Calculated properties

Q: What does r²SCAN molecular dynamics give for the recoil ejection of O from the surface of initially bare cubic TaN(100), then modified (added O: 7.8 per nm²) (PKA: outermost O with 2 O–Ta bonds to the surface, direction: outward normal, cell: 0.77 nm², temperature: 0 K) (remark: not checked against measurements; r2SCAN probably overstates the slab's magnetism)?
A: The recoil energy threshold is 10.5 eV and the minimum recoil energy for ejection over the removal energy at frozen geometry is 1.11.

Q: What does r²SCAN ΔSCF give for a Zr atom occupying a Hf lattice site next to a Mg atom occupying a Hf lattice site in baddeleyite-type HfO2 (charge -2, atom: Zr with 7 O at 1.99 to 2.32 Å, part of the defect) (remark: such values missed their lab check, which had only other elements)?
A: The Zr 3d core-level shift with respect to Zr_Hf in the 0 charge state is -0.49 eV, the Zr 3d BE shift due to initial-state effects, relative to the Zr-on-Hf defect at q = 0 is -0.51 eV and the final-state contribution to the Zr 3d core-level shift relative to Zr on the Hf site in charge state 0 is 0.02 eV.

Q: What does LDA give for zinc blende Al0.75Sc0.25N with As on 8.33% of the anion sites (stress-free, one quasi-random Al36Sc12N44As4 cell) (remark: not checked against measurements)?
A: The total energy relative to the wurtzite structure is 108.4 meV per formula unit.

Task: estimate the r²SCAN+rVV10 on rescaled rev-vdW-DF2 geometries result for inward O diffusion at the C54 TiSi2(131) surface with Si/Ti termination (with a < b < c, O at 1.4 atoms/nm², initial state the most stable surface site, final state the most stable site at most 2.15 Å beneath the surface) (remark: not checked against measurements).
Answer: overall electronic energy barrier (w/o ZPVE) 2.46 eV